First-principles data

GGA-PBEsol gives Sr2Pd3O5 in Cmmm a formation energy of -1.4 eV/atom.

GGA-PBEsol predicts that In4PSb3 in R3m has a lowest ω_opt(Γ) (< 0 if imaginary) of 27.99 cm-1.

PBEsol+D3 gives ordered ZnS0.75Te0.25 in P-4m2 a calculated VBM–CBM gap of 1.2 eV.

HSE predicts that InBPAs in Pmm2 has an average DOS within approximately ±0.2 eV of the Fermi level of 0.175 states/eV per atom.

GGA-PBEsol gives Zn3Sc2Os in P4/mmm (on the lattice of Mg3Sc2Os) a lowest ω_opt(Γ) (< 0 if imaginary) of 22.93 cm-1.

GGA-PBEsol predicts that TaV3CN3 in P4mm has a lowest ω_opt(Γ) (< 0 if imaginary) of 87.39 cm-1.

GGA-PBEsol predicts that BaZn2AgGa in I4mm has a bulk modulus K of 55 GPa.

PET-OMat-S (machine-learned potential) gives Ag2AsS3 in Imm2 (-1.5% biaxial strain in the (100) plane) a mean atomic volume of 23 Å3/atom.

PBEsol+DMFT gives SrRhSi in P4/nmm a maximum long-time d-shell magnetic moment in the paramagnetic phase of 0.000 μB, a largest equal-time local magnetic moment of any d shell of 1.135 μB and a quasiparticle mass renormalization of 1.020.

r²SCAN gives TaRh2Zn in Pmmm a mean atomic volume of 15 Å3/atom.

DFT-LDA predicts that Y3Zn2In in P4/mmm has an average DOS within approximately ±0.2 eV of the Fermi level of 0.889 states/eV per atom.

r²SCAN predicts that Pt3Cu in Cmmm has an intrinsic resistivity at 300 K of 6 uOhm cm.

r²SCAN predicts that Fe3Rh4Ge in P4/mmm (P = 8 GPa) has an a of 4.066 angstrom, a c of 6.291 angstrom, a ρ_calc of 10.41 g cm⁻³, an average nearest-neighbor distance of 2.555 angstrom and a mean bond length between the Rh site and its 8 nearest neighbours of 2.571 angstrom.

vdW-DF-cx gives SbAl3BAs5 in R3m an average DOS within approximately ±0.2 eV of the Fermi level of 0.328 states/eV per atom.

HSE06+D3(BJ) gives PtCl2Br2 in P2/m (remark: doubtful; without LO-TO splitting) an ω_max(Γ) of 348 cm-1.

HSE12 gives BeZn3TeS3 in R3m a mean atomic volume of 20 Å3/atom.

r²SCAN gives Rb5AgC2O6F2 in Pm a mean bond length between the Ag site and its 8 nearest neighbours of 2.801 angstrom.

HSE06+D3(BJ) predicts that ordered ZrS1.5Te0.5 in Pm has a mean atomic volume of 24 Å3/atom.

PET-MAD-S 1.6 (machine-learned potential) gives CuSiP2 in I-42d a C44 of 32.06 GPa, a Poisson's ratio (Voigt–Reuss–Hill average) of 0.372, a longitudinal sound velocity v_l (polycrystalline) of 5.951 km s⁻¹, a polycrystalline shear wave velocity of 2.690 km s⁻¹ and an elastic Debye temperature θ_D of 346.8 K.

HSE06+BSE predicts that Mg2HfTiO6 in R3 has a lowest direct exciton binding energy of 1.184 eV, an excitation energy of the lowest-lying bright excitonic state of 4.430 eV and a BSE refractive index at 589 nm of 2.183.

SevenNet-l3i5 (machine-learned potential) predicts that Zr3TiBi2P2 in P3m1 has a C44 of 57.96 GPa, a Poisson's ratio (Voigt–Reuss–Hill average) of 0.322, a longitudinal sound velocity v_l (polycrystalline) of 4.524 km s⁻¹, a polycrystalline shear wave velocity of 2.320 km s⁻¹ and an elastic Debye temperature θ_D of 277.8 K.

rev-vdW-DF2 gives LaRhF6 in R-3 (remark: doubtful: it relaxed to a cell whose proportions differ from the given one's by over 8%) a calculated smallest direct gap of 1.997 eV.

DFT-LDA gives Y2ScInN4 in Cmmm (P = 2 GPa) a calculated smallest direct gap of 0.737 eV.

r²SCAN+D3(BJ) gives YGeTe3 in P-31m (in the ScGeTe3 lattice) a lowest ω_opt(Γ) (< 0 if imaginary) of 41.83 cm-1.